Calculated properties

formula, space group, method, remark, result
orthorhombic ScAlN2(110) [wurtzite (10-10)]/orthorhombic Sr2Ta2O7(010) junction, -, r²SCAN+rVV10, -, work of separation 1.40 J m⁻²; shortest interfacial contact distance 1.98 Å; interface dipole potential 1.13 eV
I4/mmm Ca4As2O(001) on F-43m GaP(110), -, r²SCAN+rVV10, -, work of separation 0.660 J m⁻²; shortest interfacial contact distance 2.31 Å; interface dipole potential -1.58 eV
Mn5Si3-type Y5Si3, -, r2SCAN meta-GGA, -, shear modulus 57 GPa; Young's modulus 136 GPa
fcc Cu(111)/orthorhombic Cs2P3(111) junction, -, r²SCAN+rVV10, -, shortest interfacial contact distance 2.29 Å; interface dipole potential 2.86 eV
interface between Mo(110) and Y2Si2O7(110) (thortveitite type), -, r²SCAN+rVV10, this method failed a lab check: a work of adhesion's change between two substrates, work of separation 1.24 J m⁻²; work of adhesion Wad (at most 2γ_metal) 1.24 J m⁻²; contact angle (CA) 129 degrees
hexagonal La(0001)/GaSe(0001) [P63/mmc], -, r²SCAN+rVV10 with HSE06 band edges, this method failed a lab check: a barrier's change between two metals on one substrate, Schottky barrier to the conduction band 1.74 eV; Schottky barrier to the valence band 0.0497 eV
Im-3m Li(100) on Pm-3m YbHg(110), -, r²SCAN+rVV10, -, work of separation 1.16 J m⁻²; shortest interfacial contact distance 2.74 Å; interfacial contact potential -0.439 eV
InPt on an a-ZrO2 substrate, -, r2SCAN meta-GGA, a learned potential made the glass; this method failed a lab check: effective work function on HfO₂, "Φm,eff 4.25 eV"
ScTi2N2, #71, r2SCAN meta-GGA, -, bulk modulus 181 GPa
Pm-3m SrMg(110) on Fd-3m La2Hf2O7(110), -, r²SCAN+rVV10 with HSE06 band edges, this method failed a lab check: a barrier's change between two metals on one substrate, Schottky barrier to the conduction band 1.21 eV; Schottky barrier to the valence band 4.69 eV
monoclinic Hf2Te(001)/cubic LaRu2(110) junction, -, r²SCAN+rVV10, -, work of separation 2.91 J m⁻²; shortest interfacial contact distance 2.51 Å; interfacial contact potential -0.190 eV
hexagonal Hf(0001)/antifluorite Be2C(111), -, r²SCAN+rVV10 with HSE06 band edges, this method failed a lab check: a barrier's change between two metals on one substrate, Schottky barrier to the conduction band 1.34 eV; Schottky barrier to the valence band 0.570 eV
P3221 SiO2(10-10) on P21/m HfS3(001), -, r²SCAN+rVV10, -, shortest interfacial contact distance 1.67 Å
413 MAX phase AlTi4N3(0001)/rock-salt TbAs(100) junction, -, r²SCAN+rVV10, -, work of separation 2.58 J m⁻²; shortest interfacial contact distance 2.58 Å; interfacial contact potential 0.901 eV
Pm-3m TiRu(100) on Fm-3m BaTe(100), -, r²SCAN+rVV10, this method failed a lab check: work of separation, work of separation 1.54 J m⁻²
tetragonal PrSF(001)/cubic InP(110) heterointerface, -, r²SCAN+rVV10 with HSE06 band edges, 4f levels left out, valence band offset (PrSF relative to InP) -1.58 eV; conduction band offset (PrSF relative to InP) -0.885 eV